Task: estimate the GGA-PBEsol result for hexagonal Fe(112̄0) (P6/mmm, #191) (3.8 Å thick layer).
Answer: surface energy 2.67 J/m²
As measured, Fe (phase not stated) has a mean surface energy of 2.1 J/m² (generally measured just below melting point).

Task: estimate the DFT-LDA result for the (11-20) surface of InCrO2 (R-3m) (6.0 Å film) (remark: doubtful: it includes the strain energy of another functional's geometry).
Answer: surface energy 1.65 J/m²

Task: estimate the GGA-PBEsol result for orthorhombic GaAlNAs(100) (Pmn2₁, #31) (5.2 Å thick layer).
Answer: surface energy 0.94 J/m²

Q: What does r2SCAN meta-GGA give for monoclinic PbSnO₃(100) (C2/m, #12) (18.8 Å thick layer)?
A: The surface energy is 0.40 J/m².

Q: What does HISS give for the (110) surface of Hf3Zr2C5 (I4/mmm) (6.9 Å film) (remark: doubtful: it includes the strain energy of another functional's geometry)?
A: The surface energy is 1.88 J/m².

Q: What does r2SCAN meta-GGA give for rhombohedral PtPd₃Cu₃(0001) (R3̄, #148) (8.7 Å thick layer)?
A: The surface energy is 1.61 J/m².

Task: estimate the HSE03 result for the (010) surface of CsVCl6 (C2/m) (6.9 Å film) (remark: doubtful: it includes the strain energy of another functional's geometry).
Answer: surface energy 0.02 J/m²

Task: estimate the DFT-LDA result for orthorhombic Pb₃O₄(100) (Pbam, #55) (17.0 Å thick layer) (remark: doubtful: it includes the strain energy of another functional's geometry).
Answer: surface energy 0.36 J/m²

Q: What does r2SCAN meta-GGA give for r-TiAl₂(001) (18.1 Å thick layer)?
A: The surface energy is 1.72 J/m².

Task: estimate the BEEF-vdW result for rhombohedral CaIrGaAl(112̄0) (R3m, #160) (12.8 Å thick layer) (remark: doubtful: it includes the strain energy of another functional's geometry).
Answer: surface energy 1.18 J/m²

Task: estimate the GGA-PBEsol result for tetragonal MgLaCu₂Al(100) (I4̄m2, #119) (8.3 Å thick layer).
Answer: surface energy 1.17 J/m²

Task: estimate the HSE06 hybrid DFT result for monoclinic CuNi₃Sn₂Sb(010) (Cm, #8) (4.0 Å thick layer) (remark: doubtful: it includes the strain energy of another functional's geometry).
Answer: surface energy 1.23 J/m²

Task: estimate the HSE06 hybrid DFT result for cubic MgTi₄O₈(001) (F4̄3m, #216) (12.6 Å thick layer) (remark: doubtful: it includes the strain energy of another functional's geometry).
Answer: surface energy 0.62 J/m²

Q: What does HSE03 give for the (001) surface of lakargiite (CaZrO₃) (8.3 Å thick layer) (remark: doubtful: it includes the strain energy of another functional's geometry)?
A: The surface energy is 1.24 J/m².

Q: What does r2SCAN meta-GGA give for tetragonal Ti₃Mo₂Pt(110) (P4/mmm, #123) (6.7 Å thick layer)?
A: The surface energy is 2.30 J/m².

Q: What does r2SCAN meta-GGA give for tetragonal WRhNi₆(100) (I4/mmm, #139) (7.3 Å thick layer) (remark: doubtful: it includes the strain energy of another functional's geometry)?
A: The surface energy is 2.57 J/m².

Q: What does HSE06 hybrid DFT give for the (001) surface of SrMgAg (Pnma) (8.8 Å film) (remark: doubtful: it includes the strain energy of another functional's geometry)?
A: The surface energy is 0.62 J/m².

Q: What does DFT-LDA give for rock-salt ZrN(001) (Fm3̄m, #225) (20.5 Å thick layer) (remark: doubtful: it includes the strain energy of another functional's geometry)?
A: The surface energy is 1.80 J/m².

Q: What does PET-OMAD-S (machine-learned potential) give for orthorhombic Ag₂GeSSe₂(010) (Cmc2₁, #36) (7.1 Å thick layer)?
A: The surface energy is 0.17 J/m².

Task: estimate the r2SCAN meta-GGA result for rhombohedral CsIF₆(112̄0) (R3̄, #148) (12.2 Å thick layer).
Answer: surface energy 0.01 J/m²

Task: estimate the r2SCAN meta-GGA result for rhombohedral Mg₂Cd₃Te₅(112̄0) (R3m, #160) (9.2 Å thick layer).
Answer: surface energy 0.31 J/m²

Task: estimate the GGA-PBEsol result for cubic Ti₂MnFe(110) (Fm3̄m, #225) (8.3 Å thick layer).
Answer: surface energy 2.84 J/m²

Q: What does GGA-PBEsol give for triclinic ScSeS(010) (P1̄, #2) (9.6 Å thick layer)?
A: The surface energy is 0.34 J/m².

Task: estimate the DFT-LDA result for tetragonal CaLaCo₄As₄(101) (P4/mmm, #123) (14.8 Å thick layer) (remark: doubtful: it includes the strain energy of another functional's geometry).
Answer: surface energy 1.36 J/m²

Q: What does TM give for orthorhombic BiPO₄(100) (Cmcm, #63) (10.5 Å thick layer) (remark: doubtful: it includes the strain energy of another functional's geometry)?
A: The surface energy is 0.55 J/m².

Q: What does PET-OMAD-S (machine-learned potential) give for the (100) surface of CsLiMgS2 (I-4m2) (8.3 Å film)?
A: The surface energy is 0.47 J/m².

Task: estimate the MACE-MPA-0 (machine-learned potential) result for the (110) surface of LaSO (Cmce) (10.7 Å film).
Answer: surface energy 0.88 J/m²

Q: What does HSE06 hybrid DFT give for monoclinic KAgInCl₆(100) (C2, #5) (6.9 Å thick layer) (remark: doubtful: it includes the strain energy of another functional's geometry)?
A: The surface energy is 0.10 J/m².

Task: estimate the HSE06 hybrid DFT result for rhombohedral HfTiNi₂Si₂(112̄0) (R3m, #160) (4.0 Å thick layer) (remark: doubtful: it includes the strain energy of another functional's geometry).
Answer: surface energy 2.35 J/m²

Q: What does HSE06 hybrid DFT give for the (11-20) surface of TiNbMo4Ru2 (R-3m) (4.4 Å film) (remark: doubtful: it includes the strain energy of another functional's geometry)?
A: The surface energy is 2.49 J/m².

Task: estimate the GGA-PBEsol result for the (110) surface of Ti2CrIr (Fm-3m) (8.6 Å film).
Answer: surface energy 2.72 J/m²

Q: What does PET-OMat-S (machine-learned potential) give for hexagonal Mg₂Eu(101̄0) (P6₃/mmc, #194) (16.2 Å thick layer)?
A: The surface energy is 0.57 J/m².